Calculated properties

Q: What does r²SCAN+U+rVV10 give for Bi2Co2O5 (space group Ima2)?
A: The computed E_g is 2.00 eV.

Task: estimate the r²SCAN+U result for monoclinic Gd3O6Ti (space group P2_1/c).
Answer: crystal density 7.67 g cm⁻³ and decomposition energy ΔE_d (compound minus competing phases) 86 meV atom⁻¹

Q: What does PET-MAD, harmonic, on a structure that the potential relaxed and DFT didn't give for rhombohedral HgMg2O3 (space group R-3m)?
A: The lowest zone-center optical phonon frequency (MLIP, imaginary shown as negative) is 115 1/cm, the ML-potential frequency of the top Gamma-point phonon excluding the LO shift is 715 1/cm, the MLIP-predicted frequency of the softest cell-doubling mode (negative for an unstable mode) is -14 1/cm and the highest phonon frequency from a machine-learned interatomic potential is 793 1/cm.

Task: estimate the r²SCAN result for the rhombohedral Co4GaGe3 (01-12) surface (space group R3).
Answer: surface formation energy 1.41 J/m²

Q: What does PBEsol+DMFT at 600 K with a fixed double counting give for orthorhombic MnRu3 (space group Pmmn) (double counting: fixed, bands: pbesol, kelvin: 600)?
A: The magnetic-ion contribution to the states at the poorer edge of the DMFT gap (0 if there is no gap or a wide band sets it) is 0.00 %.

Task: estimate the r²SCAN+U result for monoclinic Cu12Mo3O36S5 (space group Pm).
Answer: K_0 78 GPa

Task: estimate the LDA result for VPt3 (space group Pm-3m).
Answer: crystal density 18.62 g cm⁻³ and DOS(E_F) 1.07 per eV per atom

Q: What does r²SCAN give for tetragonal CoGaNi6 (space group P4/mmm)?
A: The K_0 is 209 GPa.

Task: estimate the r²SCAN result for orthorhombic B3Ta5 (space group Cmcm).
Answer: V/N 13.0 Å³/atom

Task: estimate the r²SCAN result for tetragonal BeCuN4PTi (space group I-4).
Answer: K_0 206 GPa

Task: estimate the r²SCAN result for Pt3Hg2Se2 (space group I213).
Answer: crystal density 13.06 g cm⁻³, atomization energy per atom 3.42 eV per atom and DOS(E_F) 0.594 per eV per atom

Q: What does r²SCAN give for Li3LaAs2 (space group Pbcn)?
A: The net magnetization is 0.00 μ_B/atom.